Computed values

## monoclinic HfO2 in P21/c, Tc on Hf's site, charge +2, spin 1/2, about C1 symmetry, nucleus: O with 1 Tc at 1.99 Å and 3 Hf at 2.21 to 2.33 Å, 1.99 Å from the atom with the most spin
DFT-HSE06 results
smallest-magnitude principal value of the ¹⁷O hyperfine tensor: 2.23 MHz
¹⁷O HFC principal value Aii (second largest in magnitude): 8.58 MHz
principal component of A(¹⁷O) with the largest absolute value: -13.6 MHz
core-polarization contribution to the ¹⁷O isotropic hyperfine coupling constant: 1.67 MHz

## ordered Hf0.5Zr0.5O2 in Pc, #7, magnesium–silicon complex (Mg(Hf)–Si(Hf)), polar orthorhombic phase, Hf and Zr in alternate (001) planes, charge -1, spin 1/2, about C1 symmetry, nucleus: O with 1 Si at 1.60 Å and 1 Zr at 2.20 Å, 2.72 Å from the atom with the most spin
DFT-HSE06 results
remark: this charge is never the stable one
smallest-magnitude principal value of the ¹⁷O hyperfine tensor: -2.14 MHz
¹⁷O HFC principal value Aii (second largest in magnitude): -2.32 MHz
principal component of A(¹⁷O) with the largest absolute value: -23.2 MHz
core-polarization contribution to the ¹⁷O isotropic hyperfine coupling constant: 5.66 MHz

## α-Al2O3 in R-3c, Co on Al's site, charge -2, spin 1, about C3 symmetry, nucleus: O with 3 Al at 1.77 to 1.87 Å and 1 Co at 2.04 Å, 2.04 Å from the atom with the most spin, mean of 3 alike
DFT-HSE06 results
smallest-magnitude principal value of the ¹⁷O hyperfine tensor: -10.6 MHz
¹⁷O HFC principal value Aii (second largest in magnitude): -10.7 MHz
principal component of A(¹⁷O) with the largest absolute value: -18.2 MHz
core-polarization contribution to the ¹⁷O isotropic hyperfine coupling constant: 0.86 MHz